{"formula": "RbKS", "sg": "P4/nmm", "xc": "DFT (LDA)", "remark": "doubtful: it includes the strain energy of another functional's geometry", "formation energy from the elements [eV atom⁻¹]": -1.1}
{"formula": "MgSn2Se3", "sg": "#164", "xc": "DFT-PBEsol", "formation energy from the elements [eV atom⁻¹]": -0.7}
{"formula": "Si2Ge3", "sg": "Imma", "xc": "DFT-PBEsol", "formation energy from the elements [eV atom⁻¹]": 0.0}
{"formula": "Cu2In3", "sg": "#164", "xc": "DFT-PBEsol", "formation energy from the elements [eV atom⁻¹]": 0.0}
{"formula": "Ir2CoAl3", "sg": "#123", "xc": "DFT (LDA)", "formation energy from the elements [eV atom⁻¹]": -0.9}
{"formula": "B5N4As", "sg": "#44", "xc": "DFT-PBEsol", "formation energy from the elements [eV atom⁻¹]": -0.6}
{"formula": "Zn2GeSiSb4", "sg": "#82", "xc": "mBEEF", "formation energy from the elements [eV atom⁻¹]": 0.0}
{"formula": "Cd3Mg3S2Se4", "sg": "#164", "xc": "DFT (r2SCAN)", "formation energy from the elements [eV atom⁻¹]": -1.1}
{"formula": "MoAs2", "sg": "#194", "xc": "hybrid DFT (HSE06)", "formation energy from the elements [eV atom⁻¹]": -0.2}
{"formula": "CsLiS", "sg": "#187", "xc": "RPA@r²SCAN", "formation energy from the elements [eV atom⁻¹]": -1.4}
{"formula": "HgZn4S2Se3", "sg": "R3m", "xc": "MACE-MPA-0 (machine-learned potential)", "formation energy from the elements [eV atom⁻¹]": -0.6}
{"formula": "Sc2ZrN3", "sg": "#71", "xc": "rMS-RPBEl", "formation energy from the elements [eV atom⁻¹]": -1.8}